α-cristobalite SiO2(101) with a single-silanol density of 4.9 nm⁻², band of the rock of CH3 bonded to Si (the 2nd highest in wavenumber of 4 such; one mode per cell) at the reacting site after the step O-H* + SiMe3Cl → O-SiMe2Cl* + CH4, 1.6 nm² supercell
functional: DFT (PBEsol)
remark: not checked against measurements; the product may have lower forms
IR intensity per cell with the field normal to the surface: 3.0 km/mol

cleavage of hydrogen from surface-bound CHC, with C2 and H both staying adsorbed, on Mo3Si(110) terminated by silicon
functional: rev-vdW-DF2
TS C···H distance (bond cleavage): 1.53 Å
imaginary frequency of the transition state (magnitude, rigid slab): 885 cm^-1
net Bader charge of the adsorbate at the transition state: -2.13 e
ZPE correction to the forward barrier: -0.13 eV

isolated W adatom on Mo(110) with 25% Co in the top layer
functional: DFT (PBEsol)
remark: the added element's arrangement is assumed
energy change for site exchange with a surface atom: -0.351 eV

fluorinated α-Al2O3(0001), with 15.3 bridging F per nm², after replacing 2.9 O per nm² by 2 F each, reaction O(surface) + F2(g) → 2 F(surface) + 1/2 O2(g), 1.37 nm² cell
functional: RPBE//r²SCAN+rVV10
remark: not checked against measurements; a rebuilt layer, which a real surface needn't reach
average reaction energy from zero to this coverage: -3.51 eV